DFT results

1. RhPt4SnP in P4/mmm: PBEsol logarithmically averaged phonon energy ħω_log 9.5 meV, electron–phonon coupling constant times mean square phonon energy 32 meV²